Simulation summary

Within DFT (PBEsol), Al2B2PAs3 in Cm is found to have a computed band gap of 0.4 eV.

Within HSE06 hybrid DFT, CrPtF6 in P-1 (spins alternating (001) planes) is found to have a computed band gap of 2.7 eV.

Within r²SCAN-L, trigonal AlScPt₂Ga₂ in P3̄m1 is found to have a computed band gap of 0.0 eV.

Within HSE06 hybrid DFT, orthorhombic ZnAg₂SnS₄ in I222 is found to have a computed band gap of 2.2 eV.